r2SCAN+rVV10 gives tricarbonyl(trimethylenemethane)ruthenium adsorbed on amorphous SiO2 bearing 4.1 fluorine atoms per square nanometer (1.45 nm² cell) (remark: one patch of a glass that a learned potential made; the slab has a lower form) a shortest distance from the molecule's H to the surface's F of 2.26 Å and a net Bader charge of the adsorbed molecule of 0.02 e.